{"compound": "cubic N1 Ti1", "space_group": "#225", "system": "(100) cleavage with Nb replacing Ti atoms at the fracture plane, Nb at 2.79 atoms per nm² = 1 per 4 primitive cells of the plane, no net charge, fracture between atomic planes spaced 2.12 Å, Ti+N-terminated on both sides", "method": "PBEsol on rescaled r²SCAN geometries", "remark": "not checked against measurements", "change in relaxed work of separation per Nb atom (bulk-to-surface segregation energy, negative if embrittling) [eV]": -0.19, "relative change in relaxed cleavage energy compared with the pristine crystal [%]": -2.9, "energy per unit cross-sectional area to cleave into two relaxed surfaces [J m⁻²]": 2.89}